Computed values

Task: estimate the r2SCAN on HSE06 geometries result for a native O interstitial (O_{i}) in monoclinic ZrO2 [P21/c] (charge -1, spin 1/2, about C1 symmetry, nucleus: Zr with 8 O at 2.06 to 2.37 Å, 2.36 Å from the atom with the most spin) (remark: this charge is never the stable one; the isotropic part lacks core polarization; in a test radical the isotropic part was over 25% off the all-electron value).
Answer: axial ⁹¹Zr hyperfine coupling b (A∥ = a + 2b) -0.40 MHz

Q: What does DD-PBE0 on HSE06 geometries give for Sb replacing Hf (Sb_{Hf}) in ordered Hf0.5Zr0.5O2 [Pc] (polar orthorhombic phase, Hf and Zr in alternate (001) planes, charge -2, spin 1/2, about C1 symmetry, nucleus: Zr with 7 O at 2.13 to 2.35 Å, with the most spin) (remark: hardly checked against measurements for such a metal; this charge is never the stable one; a lower, rearranged state exists; the orbital term is left out, and may be large; the isotropic part lacks core polarization)?
A: The axial ⁹¹Zr hyperfine coupling b (A∥ = a + 2b) is -8.61 MHz.